Calculated properties

ordered Hf₀.₅Zr₀.₅O₂ [Pc], oxygen vacancy defect complexed with an yttrium-on-zirconium substitution, polar orthorhombic phase, Hf and Zr in alternate (001) planes, charge +2, spin 1/2, on the O site with 1 Hf and 2 Zr at a mean 2.11 Å, about C1 symmetry, nucleus: Zr with 7 O at 2.02 to 2.27 Å, 3.07 Å from the atom with the most spin; DFT-HSE06 (remark: the isotropic part is numerically unsure by about 3 MHz; the isotropic part lacks core polarization); isotropic ⁹¹Zr HFCC: 3.83 MHz
monoclinic zirconia [P2₁/c], selenium-on-oxygen substitution, charge +3, spin 1/2, on the O site with 3 Zr at a mean 2.09 Å, about C1 symmetry, nucleus: Zr with 7 O at 2.03 to 2.30 Å and 1 Se at 3.54 Å, 3.54 Å from the atom with the most spin; PBEsol on HSE06 geometries (remark: this charge is never the stable one; the isotropic part is numerically unsure by about 3 MHz; the isotropic part lacks core polarization); isotropic ⁹¹Zr HFCC: -5.00 MHz
zirconium silicate (ZrSiO₄) [I4₁/amd], phosphorus-on-silicon substitution complexed with a phosphorus-on-silicon substitution, charge +1, spin 1/2, about Cs symmetry, nucleus: Zr with 8 O at 2.18 to 2.37 Å, with the most spin; DD-PBE0 on HSE06 geometries (remark: hardly checked against measurements for such a metal; this charge is never the stable one; much of the isotropic part may be the PAW potential's error; the isotropic part is numerically unsure by about 3 MHz; the orbital term is left out, and may be large; the isotropic part lacks core polarization); isotropic ⁹¹Zr HFCC: 181 MHz